DFT results

rev-vdW-DF2 gives CHCHCHCHCHCHO adsorbed on the Rh (111) facet a shortest bond from adsorbate C to surface Rh of 2.00 Å, a shortest bond from adsorbate O to surface Rh of 2.15 Å, a longest C-C bond length within the adsorbate of 1.46 Å and a C-O bond length within the adsorbate of 1.35 Å.